DFT results

Task: estimate the MACE-MPA-0 (machine-learned potential) result for P substituting for Se in WSSe (P-6m2) (1 in 8) (remark: doubtful: it includes the strain energy of another functional's geometry).
Answer: substitutional energy 0.94 eV

Task: estimate the DFT (LDA) result for a substitutional antimony impurity at the germanium site (next to 4 Si) in ordered Si0.5Ge0.5 (P3m1) (1 out of 16) (remark: doubtful: it includes the strain energy of another functional's geometry).
Answer: substitutional energy 0.95 eV

Q: What does DFT-r2SCAN give for a substitutional bromine impurity at the oxygen site (site 1 of 4) in Y2TaNbO8 (C2) (1 out of 16)?
A: The substitutional energy is 5.67 eV.

Q: What does PET-OMat-S (machine-learned potential) give for a substitutional lithium impurity at the silver site (site 2 of 3) in AuAg5 (P-3m1) (1 out of 20)?
A: The substitutional energy is -0.61 eV.